Computed values

r2SCAN+D3(BJ) gives Rb2WO2F4 (C2/m) a lowest optical phonon at the zone centre (negative if imaginary) of 63.69 cm⁻¹, a mean electronic relative permittivity of 2.549 and a long-wavelength refractive index (mean over directions) of 1.596.
PET-MAD-S 1.6 (machine-learned potential) gives Ti2Ge3C5 (P3m1) a lowest optical phonon at the zone centre (negative if imaginary) of 85.81 cm⁻¹, a mean lattice thermal conductivity at 300 K of 93.30 W/(m K), a lattice thermal conductivity across the c axis at 300 K of 114.8 W/(m K), a lattice thermal conductivity along the c axis at 300 K of 50.27 W/(m K) and a mean lattice thermal conductivity at 300 K with a single isotope of each element of 158.6 W/(m K).
DFT-PBEsol gives Nb3HfCN3 (P4mm) a lowest optical phonon at the zone centre (negative if imaginary) of 95.59 cm⁻¹.
DFT-PBEsol gives barium orthothiosilicate (Ama2) (in the Sr2SiS4 lattice) a lowest optical phonon at the zone centre (negative if imaginary) of 37.16 cm⁻¹.
DFT-PBEsol gives Ti5WAu2 (P-4m2) a lowest optical phonon at the zone centre (negative if imaginary) of 92.74 cm⁻¹, a resistivity from phonons at 300 K (in the basal plane) of 39.44 μΩ cm, a resistivity from phonons at 300 K (along c) of 82.54 μΩ cm, an electron-phonon coupling constant λ of 0.496 and an electrons' mean free path at 300 K of 4.134 nm.
DFT-PBEsol gives rock-salt lead monotelluride (+0.75% uniaxial deformation along [110]) a lowest optical phonon at the zone centre (negative if imaginary) of 40.47 cm⁻¹.
HSEsol gives FrCs3Br4 (Cmmm) a lowest optical phonon at the zone centre (negative if imaginary) of 23.29 cm⁻¹.
DFT-r2SCAN gives KGeO6I (P312) (-1.2% uniaxial deformation along [1-100]) a lowest optical phonon at the zone centre (negative if imaginary) of 106.9 cm⁻¹, a mean electronic relative permittivity of 2.889 and a long-wavelength refractive index (mean over directions) of 1.700.
DFT-HSE06 predicts that Cd4HgS4Te (Imm2) has a lowest optical phonon at the zone centre (negative if imaginary) of 29.93 cm⁻¹.
DFT-PBEsol predicts that TaNb2Mo2Rh (I4mm) (pressure: 12 GPa) has a lowest optical phonon at the zone centre (negative if imaginary) of 79.85 cm⁻¹.
r2SCAN+rVV10 predicts that palladium monotelluride (R-3m) has a lowest optical phonon at the zone centre (negative if imaginary) of 82.21 cm⁻¹.
DFT-r2SCAN predicts that TiVW2 (P4/mmm) has a lowest optical phonon at the zone centre (negative if imaginary) of 96.81 cm⁻¹, a resistivity from phonons at 300 K (in the basal plane) of 17.45 μΩ cm, a resistivity from phonons at 300 K (along c) of 22.05 μΩ cm, an electron-phonon coupling constant λ of 0.964 and an electrons' mean free path at 300 K of 3.179 nm.